Simulation summary

## I adatom on Ru(0001) precovered with 6.9 Cl atoms per nm², 1.02 nm² of surface per periodic cell
RPBE//rev-vdW-DF2 results
remark: the same calculation in rev-vdW-DF2 missed its lab check on clean surfaces
adsorption energy (negative if bound): -1.39 eV
change in adsorption energy from the clean surface (positive if weaker): 1.59 eV